First-principles data

Compound	Case	Theory	Remark	log10 of the relative uptake rate on W(110) versus Si3N4 at 150 °C	log10 of the relative uptake rate on W(110) versus Si3N4 at 250 °C	log10 of the relative uptake rate on W(110) versus Si3N4 at 350 °C
bare W(110) versus amorphous Si3N4 with 4.3 NH2 and 4.3 NH per nm²	initial uptake of tricarbonyl(cycloheptatriene)molybdenum after the inhibitor (dimethylamino)trimethylsilane (100 Pa; a layer with a one-molecule gap in each cell wherever it stays), precursor at 10 Pa	transition-state theory on optB88-vdW//r2SCAN+rVV10 (no better than guessing on published processes)	r2SCAN+rVV10 missed its lab check on sticking probabilities; first steps on ideal surfaces, not a film's selectivity; one patch of a glass that a learned potential made; the slab has a lower form; this approach missed its lab check on selectivity; uptake on W(110) may be too high	12.3	11.0	10.1